Simulation summary

H/Ge(110) with one H atop every surface Ge atom, recoil ejection of GeH from the surface, GeH with 3 Ge-Ge bonds to the surface given 8.827 eV of translational energy straight out along the normal, its Ge starting 1.26 Å under the highest atom, single run in a 1.36 nm² cell at 0 K
functional: r2SCAN molecular dynamics
normal component of the GeH kinetic energy after 10.6 fs: 8.08 eV
normal component of the GeH kinetic energy after 22.31 fs: 6.49 eV
normal component of the GeH kinetic energy after 35.15 fs: 4.81 eV
normal component of the GeH kinetic energy after 50.46 fs: 3.33 eV
normal component of the GeH kinetic energy after 70.26 fs: 2.16 eV
normal component of the GeH kinetic energy after 92.3 fs: 1.46 eV